First-principles data

* Sn3Ge12Pb (P3m1): MACE-MPA-0 (machine-learned potential) ΔE_f 0.08 eV atom⁻¹
* AgAlS2 (R3m): r2SCAN ΔE_f -0.83 eV atom⁻¹
* La2NiCuSi4 (Amm2): PBEsol ΔE_f -0.79 eV atom⁻¹
* InSbTe4 (P-1): BEEF-vdW (remark: doubtful: it includes the strain energy of another functional's geometry) ΔE_f -0.04 eV atom⁻¹
* RbKNaP (P6_3mc): rSCAN ΔE_f -0.35 eV atom⁻¹
* Mn5Au (P-62m): OFR2 (remark: doubtful) ΔE_f 0.33 eV atom⁻¹
* Fe2OsB3 (R32): PET-OMat-S (machine-learned potential) ΔE_f -0.17 eV atom⁻¹
* Zn4SSe3 (Amm2): r2SCAN ΔE_f -0.87 eV atom⁻¹
* TaW3S7Te (P3m1): PET-OMat-S (machine-learned potential) (remark: doubtful: it includes the strain energy of another functional's geometry) ΔE_f -0.74 eV atom⁻¹
* PbSnZn2Te4 (R3m): LDA ΔE_f -0.18 eV atom⁻¹
* Ta3NbSn2O12 (P1): LDA (remark: doubtful: it includes the strain energy of another functional's geometry) ΔE_f -2.83 eV atom⁻¹
* CsBe4Sb3 (P4/mmm): SevenNet-0 (machine-learned potential) ΔE_f -0.01 eV atom⁻¹
* C6Al2Cl10N2Te4 (P-1): PET-MAD-S 1.6+D3(BJ) (machine-learned potential) ΔE_f -0.56 eV atom⁻¹
* W2Hf3C5 (R-3m): r2SCAN ΔE_f -0.63 eV atom⁻¹
* Ag8Al3Ga3 (Pm), Pm order with 29% unlike pairs: rMS-RPBEl (remark: doubtful: it includes the strain energy of another functional's geometry) ΔE_f -0.06 eV atom⁻¹
* TiTa2VS8 (P2/m): rVV10 ΔE_f -1.19 eV atom⁻¹
* Ti6IrCu (I4/mmm): LAK (remark: doubtful: it includes the strain energy of another functional's geometry) ΔE_f -0.31 eV atom⁻¹
* AgTlMnTe2 (F222): SevenNet-l3i5 (machine-learned potential) ΔE_f -0.18 eV atom⁻¹
* Ge2Zn2SeTe3 (P3m1): LDA (remark: doubtful: it includes the strain energy of another functional's geometry) ΔE_f 0.03 eV atom⁻¹
* TiMoIrO9 (P4mm): LDA (remark: doubtful: it includes the strain energy of another functional's geometry) ΔE_f -1.73 eV atom⁻¹
* Sc6ZnS2 (P-62c): PBEsol ΔE_f -0.87 eV atom⁻¹
* Au7Pt (I4/mmm): PET-OMat-S (machine-learned potential) ΔE_f 0.00 eV atom⁻¹
* Ba2LuBiAu2Te6 (C2/m): r2SCAN (remark: doubtful: it includes the strain energy of another functional's geometry) ΔE_f -1.08 eV atom⁻¹
* K3MnCl5 (I4/mcm): HSE06 ΔE_f -1.92 eV atom⁻¹
* FePt2Ni (Pmmm): MS-B86bl ΔE_f -0.25 eV atom⁻¹
* CoNi3Cu3 (I4mm): PBEsol (remark: doubtful) ΔE_f 0.06 eV atom⁻¹
* V5Re6Si (Cmmm): r2SCAN ΔE_f -0.43 eV atom⁻¹
* MoC (P6_3/mmc): PBEsol ΔE_f 0.01 eV atom⁻¹ [experimental value: MoC (phase not stated): formation enthalpy -8.368 kJ/mol (298 K)]
* Rh2ZnAuBi8 (I4/mmm): PET-OMat-S (machine-learned potential) ΔE_f -0.07 eV atom⁻¹
* W2CoB2 (P4/mbm): PBEsol ΔE_f -0.42 eV atom⁻¹
* KAsTe3 (Immm): r2SCAN ΔE_f -0.28 eV atom⁻¹
* V2ZrTaW4Si4 (Amm2): r2SCAN ΔE_f -0.36 eV atom⁻¹